First-principles data

We ran DFT-r2SCAN on Mg₂Pd₃In in P-3m1 and found that its E_form is -0.71 eV/atom.
When ScHfCu4 in F-43m is calculated with DFT-r2SCAN, the E_form is -0.13 eV/atom.
When LiGaCl3 in Pnma is calculated with DFT-r2SCAN, the E_form is -1.58 eV/atom.
We ran DFT-r2SCAN on AuInSnS₃ in Cmcm and found that its E_form is -0.50 eV/atom.
We ran DFT-r2SCAN on MnAu₁₄In in Amm2 and found that its E_form is -0.06 eV/atom.
We ran r²SCAN+U+rVV10 on Na₂CeMnCl₈ in P2/m and found that its E_form is -1.99 eV/atom.
When CaZnV₂O₆ in P-1 is calculated with r²SCAN+U, the E_form is -2.50 eV/atom.
We ran r²SCAN+rVV10 on Cs₃NdAc₂Se₆ in C2/m and found that its E_form is -2.07 eV/atom.
We ran r²SCAN+rVV10 on C₁₀H₁₂N₂O₃S in P-1 and found that its E_form is -0.16 eV/atom.
We ran DFT-r2SCAN on Ca₄Ni₄Ga in C2/m and found that its E_form is -0.22 eV/atom.
We ran DFT-r2SCAN on KC₃O₄N₅ in P2₁/c and found that its E_form is -0.10 eV/atom.
We ran DFT-r2SCAN on Na₃TmSi₂O₇ in P6₃ and found that its E_form is -2.93 eV/atom.